We ran r2SCAN+rVV10 on BCl3 adsorbed on Ru(0001), with a quarter layer of O in hcp hollows (2×2) (coverage 0.99 per nm², intact) (remark: at best metastable, as a reacted form is lower in r2SCAN+rVV10) and found that its net Bader charge on the adsorbate is -0.40 e and its work function change on adsorption is 0.14 eV.
We ran r2SCAN+rVV10 on Co(acac)3 adsorbed on α-cristobalite SiO2(101) with 4.9 single silanols per nm² (molecular adsorption, coverage 0.61 nm⁻²) and found that its net Bader charge on the adsorbate is 0.08 e and its vacuum level shift on adsorption is -0.90 eV.
When HCOOH adsorbed on Mo(110), with half a layer of O in threefold hollows (2×1) (coverage 0.89 per nm², intact) is calculated with r2SCAN+rVV10 (remark: at best metastable, as a reacted form is lower in r2SCAN+rVV10), the net Bader charge on the adsorbate is 0.00 e and the work function change on adsorption is -0.67 eV.
We ran r2SCAN+rVV10 on BCl3 adsorbed on amorphous HfO2 with 6.7 F per nm² (coverage 0.84 per nm², intact) (remark: one small patch, and a learned potential made the glass; the surface is metastable, as it has a lower form) and found that its net Bader charge on the adsorbate is 0.06 e and its vacuum level shift on adsorption is 0.45 eV.
When HCl adsorbed on CO-precovered Ir(111) with 5.8 CO per nm² (1.03 nm² of surface per periodic cell) is calculated with rev-vdW-DF2, the net Bader charge on the adsorbate is 0.03 e, the work function change on adsorption is -0.27 eV and the highest harmonic wavenumber of the adsorbate is 2784 cm-1.
When Rh(cyclo[CCH2CH2CHCHCH2CH2CH]) adsorbed on Rh(211) is calculated with rev-vdW-DF2, the net Bader charge on the adsorbate is 0.10 e, the work function change on adsorption (one adsorbate per 1.07 nm²) is -0.93 eV and the highest harmonic wavenumber of the adsorbate is 3032 cm-1.
We ran rev-vdW-DF2 on SiHCl adsorbed on Si-terminated MnP-type RhSi(011) (axes b < a < c) and found that its net Bader charge on the adsorbate is 0.42 e, its work function change on adsorption (one adsorbate per 1.58 nm²) is 0.08 eV and its highest harmonic wavenumber of the adsorbate is 2100 cm-1.
We ran r2SCAN+rVV10 on SiH3Cl adsorbed on Si(111), with one H on each top Si atom (coverage 0.87 per nm², intact) and found that its net Bader charge on the adsorbate is 0.00 e and its vacuum level shift on adsorption is -0.08 eV.
We ran r2SCAN+rVV10 on C2H6 on the fully Si–OH terminated 4H-SiC(0001) surface (molecular adsorption, coverage 1.02 nm⁻²) (remark: an idealized termination) and found that its net Bader charge on the adsorbate is 0.00 e and its vacuum level shift on adsorption is -0.01 eV.
We ran rev-vdW-DF2 on SiI2OH on the Mo/Si-terminated (110) surface of tetragonal MoSi2 and found that its net Bader charge on the adsorbate is -0.48 e, its work function change on adsorption (one adsorbate per 1.25 nm²) is 0.00 eV and its highest harmonic wavenumber of the adsorbate is 3704 cm-1.